Computed values

When Sr substituting for Ba in BaPdAuGe2 (Cmme) (1 in 6) is calculated with r2SCAN+SOC (remark: doubtful: it includes the strain energy of another functional's geometry), the ΔE_sub is -0.07 eV.

We ran HSE06 on Ga incorporated on the As sublattice in As1 Pt5 Zr1 (#123) (sublattice concentration 1/4) and found that its ΔE_sub is -1.44 eV.